| compound | system | method | remark | result |
|---|---|---|---|---|
| RuCp2–O2–NH3 thermal Ru ALD process on Ru(0001) | doses: 10 Pa for 2 s then 100 Pa for 10 s then 100 Pa for 10 s, with 5 s purges | a mean-field microkinetic model on optB88-vdW//rev-vdW-DF2 (worse than guessing on published processes) | this model missed its lab check; the model has no sink for the precursor's carbon, so any that stays limits growth; self-limited growth, with solid RuO2 favoured | net growth per cycle (GPC) of Ru at 300 °C 1.9 atoms/nm² |
| RuSi growth by thermal ALD on CsCl-type RuSi(110) with Ru/Si termination (RuCl4 pulsed first, SiH2Cl2 second) | doses: 10 Pa for 2 s then 100 Pa for 10 s, with 5 s purges | a mean-field microkinetic model on rev-vdW-DF2 (worse than guessing on published processes) | this model missed its lab check; growth from the precursor alone may be false; some by-products' volatility is assumed; self-limited growth, off the film's composition | net growth per cycle (GPC) of Ru at 100 °C 2.0 atoms/nm²; net growth per cycle (GPC) of Si at 100 °C 3.1 atoms/nm²; net growth per cycle (GPC) of Ru at 200 °C 7.5 atoms/nm²; net growth per cycle (GPC) of Si at 200 °C 11 atoms/nm² |